Formula	Case	Theory	Remark	Result
H-capped, bilayer-stepped (0001) surface of the 4H polytype of SiC	band of the C-H stretch of CH bonded to three Si (one mode per cell) at the reacting site before the step H* + H* → H2(g) (at an atom of a step's edge and the lower terrace's nearest (C-H and Si-H); with very narrow terraces), 2.6 nm² cell	rev-vdW-DF2	-	mean bond distance of the stretching bonds 1.109 Å
an isolated pair of neutral S and Cl atoms	lowest electronic state found, relative to the separate atoms	scalar-relativistic CCSD(T)	not checked against measurements	energy relative to the separated atoms at R = 0.45 Å 905.5 eV; energy relative to the separated atoms at R = 0.5 Å 674.5 eV; energy relative to the separated atoms at R = 0.6 Å 403.3 eV; energy relative to the separated atoms at R = 0.7 Å 260.9 eV; energy relative to the separated atoms at R = 0.8 Å 176.0 eV; energy relative to the separated atoms at R = 0.9 Å 117.5 eV
Cl/PtSi(011), Si-terminated, axes b < a < c	1.58 nm² cell	rev-vdW-DF2	not checked against measurements	mean energy of formation per adsorbate from Cl2(g) at 7.6 per nm² -1.97 eV
V atom occupying the Pt lattice site in an unsupported 1T-PtSe2 monolayer	-	r2SCAN+rVV10	not checked against measurements	formation energy when neutral (from bcc V and fcc Pt) -0.69 eV
dissociation step SiCl3OCH(CH3)2(a) → CH3CH(CH3)O(a) + SiCl3(a) on the Si-terminated C49-TiSi2(021) slab (bulk cell with a < c < b)	-	r2SCAN+rVV10//rev-vdW-DF2	not checked against measurements	energy change of the surface reaction, each species adsorbed on its own -1.06 eV
the gas-phase reaction Se(OtBu)2 → Se(OH)(OtBu) + Me2C=CH2	-	ωB97M(2)//PBE0-D3(BJ)	not checked against measurements	ΔH_rxn at 298 K 77.4 kJ/mol
H-decorated B_Si near the (001) Si–SiO2 interface	3.7 Å into the Si from interface 1	hybrid DFT (HSE06)	one site in one model; not checked against measurements	hydrogen binding energy at εF = ε_VBM(Si), taking interstitial H at a depth of 7.1 Å in Si as the reference (positive when binding is favourable) 0.98 eV; binding energy with respect to the hydrogen interstitial 7.1 Å deep in the silicon (positive when bound) for a Fermi level in the middle of the silicon band gap 0.98 eV; binding energy with respect to the hydrogen interstitial 7.1 Å deep in the silicon (positive when bound) for a Fermi level at the silicon conduction band edge 0.31 eV
8-cation-layer rutile (P42/mnm) SnO2(110) slab in vacuum	bare	r2SCAN+rVV10	this method missed its lab check	percent change in the distance between cation planes 1 and 2 with respect to the bulk (counting inward from each surface and averaging the two) 1.3 %; percent change in the distance between cation planes 2 and 3 with respect to the bulk (counting inward from each surface and averaging the two) -0.1 %; percent change in the distance between cation planes 3 and 4 with respect to the bulk (counting inward from each surface and averaging the two) 0.0 %; percent change in the distance between cation planes 4 and 5 with respect to the bulk (counting inward from each surface and averaging the two) 0.0 %
gaseous RuMeF2	name: difluoro(methyl)ruthenium	binary-encounter-Bethe (BEB) theory on Hartree-Fock orbitals with an ωB97M-V threshold	not checked against measurements; Hartree-Fock's electronic state may differ from DFT's	maximum total EI cross section 8.94 Å²; electron ionization (EI) cross-section peak energy 99 eV
CCCCHO(ads) on Ru(10-11)	-	r2SCAN+rVV10//rev-vdW-DF2	the same calculation in rev-vdW-DF2 missed its lab check	formation energy (gas-phase references: CH4, H2O, H2) 4.87 eV
SiHCl adsorbed on Mo/Si-terminated tetragonal MoSi2(110)	-	rev-vdW-DF2	some starts fell apart, so it may be short-lived	d_min(Si_ads-Si_surf) 2.27 Å; shortest Si–Mo bond length between adsorbate and surface 2.60 Å; shortest H–Mo bond length between adsorbate and surface 1.84 Å; adsorbate Si–H bond length 1.79 Å; adsorbate Si–Cl bond length 2.07 Å
SiGe (F-43m) with B on 1.56% of the Si sites (3.7×10²⁰ cm⁻³)	ordered alloy, periodic array of neutral dopants, at the undoped r2SCAN lattice, no spin-orbit coupling	DFT (r2SCAN)	not checked against measurements	energy shift of the top of the valence band on doping, with the cores of the host atoms lined up 0.040 eV; retained spectral weight at the valence band maximum (VBM) 99 %; B contribution to the valence band maximum 1.0 %; shift of the conduction band minimum on doping, referenced to the host atomic cores 0.030 eV; Bloch spectral weight of the CB edge 100 %; B character at the bottom of the conduction band 0.4 %